Computed values

According to r²SCAN+rVV10, zirconium silicon selenide (space group P4/nmm, #129) has a solar absorptance of a flat surface of 53 %, a plasmonic figure of merit −ε′/ε″ at 633 nm of 0.00, a reflectance at 633 nm of 42 %, a visible light transmittance of a film 10 nm thick of 31 %, a ΔR between polarizations at 633 nm of 0 points and a ratio of the second-largest to the largest principal plasma energy of 1.
According to r2SCAN, Zr2Cu (space group I4/mmm, #139) has a solar absorptance of a flat surface of 39 %, a plasmonic figure of merit −ε′/ε″ at 633 nm of 0.00, a reflectance at 633 nm of 55 %, a visible light transmittance of a film 10 nm thick of 18 %, a ΔR between polarizations at 633 nm of 14 points and a mean imaginary relative permittivity ε″ due to interband transitions in the 800–2500 nm range of 43.0.
At the r2SCAN level, SrNiGe2 (space group Cmcm, #63) shows a solar absorptance of a flat surface of 46 %, a plasmonic figure of merit −ε′/ε″ at 633 nm of 0.15, a reflectance at 633 nm of 47 %, a visible light transmittance of a film 10 nm thick of 42 %, a ΔR between polarizations at 633 nm of 7 points and a mean imaginary relative permittivity ε″ due to interband transitions in the 800–2500 nm range of 23.8.
According to r2SCAN, PdHg4 (space group Im-3m) has a solar absorptance of a flat surface of 34 %, a plasmonic figure of merit −ε′/ε″ at 800 nm of 0.86, a reflectance at 800 nm of 75 % and a visible light transmittance of a film 10 nm thick of 38 %.
According to r2SCAN, Mg3NiPt2Sn3 (space group P3m1) has a solar absorptance of a flat surface of 27 %, a plasmonic figure of merit −ε′/ε″ at 633 nm of 1.47, a reflectance at 633 nm of 73 %, a visible light transmittance of a film 10 nm thick of 50 %, a ΔR between polarizations at 633 nm of 1 points and a mean imaginary relative permittivity ε″ due to interband transitions in the 800–2500 nm range of 23.5.
According to r2SCAN, NaPo6Te2 (space group R-3, #148) has a solar absorptance of a flat surface of 25 %, a plasmonic figure of merit −ε′/ε″ at 350 nm of 2.17, a reflectance at 350 nm of 74 %, a visible light transmittance of a film 10 nm thick of 20 %, a ΔR between polarizations at 350 nm of 18 points and a ratio of the second-largest to the largest principal plasma energy of 1.
At the r²SCAN+rVV10 level, ThSbN (space group P4/nmm, #129) shows a solar absorptance of a flat surface of 44 %, a plasmonic figure of merit −ε′/ε″ at 1064 nm of 2.04, a reflectance at 1064 nm of 67 %, a visible light transmittance of a film 10 nm thick of 69 % and a ΔR between polarizations at 1064 nm of 64 points.
According to r²SCAN+rVV10, Y3H4Cl2 (space group P-3m1) has a solar absorptance of a flat surface of 66 %, a plasmonic figure of merit −ε′/ε″ at 633 nm of 0.00 and a reflectance at 633 nm of 38 %.